VMoO5 (space group Pnma)
functional: DFT-r2SCAN
net magnetization: 0.00 μ_B/atom

VTiGaBi₂O₉ (space group Cm, #8), (010) facet
functional: HSE06, as a correction to r2SCAN+rVV10
HSE06 ionisation potential (IP): 10.18 eV
depth of the HSE06 conduction band edge below the vacuum level at the most stable surface: 7.39 eV

WIn₂O₄ (space group P2₁2₁2₁, #19)
functional: r2SCAN+rVV10
mean atomic volume: 18.6 Å^3/atom

Ba₂AsF (space group I-42d, #122)
functional: HSE06+D3
mean atomic volume: 29.3 Å^3/atom

Ir₁₀Co₈Mn₂B (space group R3m, #160)
functional: DFT-r2SCAN
bulk modulus: 253 GPa

Mg₂SeS (space group P6₃/mmc, #194)
functional: DFT-r2SCAN
formation energy from the elements: -1.55 eV/atom

RuSr₂O₄ (space group Pbam, #55)
functional: DFT-r2SCAN
bulk modulus: 119 GPa

In₄Mg₄SiTe₁₂ (space group C2, #5)
functional: r2SCAN+rVV10
net magnetization: 0.00 μ_B/atom

Sc₂CuAsS₂ (space group R3m, #160)
functional: r2SCAN+rVV10
calculated smallest direct gap: 1.19 eV

TiHf₂Sc₃C₄ (space group C2/m, #12)
functional: DFT-r2SCAN
formation energy from the elements: -0.82 eV/atom

Sc₁₂KTe₁₅ (space group P-62m, #189)
functional: r2SCAN+rVV10
mean atomic volume: 29.7 Å^3/atom

Al₂Ga₃Zn₃CdCsTe₃Se₉ (space group P1, #1)
functional: DFT-HSE06
calculated smallest direct gap: 2.58 eV
calculated band gap including spin-orbit coupling: 2.44 eV

Dy₂O₃ (space group R-3m, #166)
functional: DFT-PBEsol
formation energy from the elements: -3.59 eV/atom
experiment: Dy2O3 (Ia-3): formation enthalpy = -446.8 kcal/mol (298 K)

K7Tl3Hg9MoS20 (space group C2)
functional: DFT-HSE06
calculated smallest direct gap: 1.96 eV

CsW3Te3 (space group P63/m), (10-10) surface
functional: r2SCAN+rVV10
WF: 2.61 eV

Hf₄Ge₂Si₄SbTe (space group Amm2, #38)
functional: DFT-PBEsol
bulk modulus: 119 GPa

Zn₂Ru₃Si₂ (space group I4/mmm, #139), (001) facet
functional: DFT-r2SCAN
remark: on (001), next to Ru and Zn
dissociative adsorption barrier of gas-phase H₂ (r2SCAN): 1.33 eV
r2SCAN TS energy for H₂ dissociation relative to the gas-phase molecule and clean surface: 1.33 eV
r2SCAN final-state (FS) energy of H₂ split into neighbouring adsorbates: 0.44 eV

GaBa₃Te₄Cl (space group I4/mcm, #140)
functional: r2SCAN+rVV10
shear elastic modulus: 19 GPa
Young's modulus (Y): 48 GPa

CO₂TeF₆ (space group P2/m, #10)
functional: r2SCAN+rVV10
mean atomic volume: 13.8 Å^3/atom

In₃MgSiAs₄P (space group C222, #21)
functional: DFT-r2SCAN
net magnetization: 0.00 μ_B/atom

Mg16Sb8N23F (space group P1)
functional: r2SCANh
formation energy from the elements: -0.61 eV/atom

Zn₂SrSi₂ (space group I4/mmm, #139), (112) facet
functional: DFT-r2SCAN
WF: 3.93 eV

LuBa₂Si₂O₂S₄F₃ (space group P4/mmm, #123)
functional: an estimate of Ce³⁺'s light (r2SCAN+U ΔSCF and a learned potential's force constants)
estimated ΔE_Stokes(Ce³⁺): 0.17 eV
predicted full width at half maximum of each of the two Ce³⁺ emission sub-bands at 300 K: 163 meV

Rb₁₅GaBF₄Br₉Cl₆ (space group R3m, #160)
functional: r2SCAN+rVV10
formation energy from the elements: -2.20 eV/atom